BEEF-vdW + harmonic transition-state theory on rescaled rev-vdW-DF2 geometries and vibrations predicts that migration of the F atom deeper into Mo₃Si at its Si-terminated (110) surface (1.5 F atoms per nm², from the lowest-energy adsorption site to the lowest-energy subsurface site at depth ≤ 2.15 Å) (remark: not checked against measurements; the saddle leads to a state with a displaced host atom) has a decadic logarithm of the 200 °C rate coefficient in s⁻¹ of -46.1, a decadic logarithm of the 300 °C rate coefficient in s⁻¹ of -35.9 and a decadic logarithm of the 400 °C rate coefficient in s⁻¹ of -28.7.